Experiment gives unstrained Fe3Pt (Cu3Au (L1_2) type, ordered, Pm-3m) a saturation moment per atom of 2.2 μB (extrapolated to 0 K, magnetization). r2SCAN+SOC gives L12-ordered Fe3Pt ((110)-plane biaxial strain: -2.4%) a magnetization M of 2.3 μB/atom.